First-principles data

compound	symmetry	theory	transport electron phonon coupling (carriers by spin, minority)
EuCu4P3 (europium copper phosphide)	P4/mmm	PBEsol	0.40
Ni3Pt4Al intermetallic	I4/mmm	PBEsol	0.39
Fe5Ge (iron germanide)	P-3m1	PBEsol	0.43
cementite-type triiron boride	-	PBEsol	0.74
Co3Ir	Imm2	PBEsol	0.53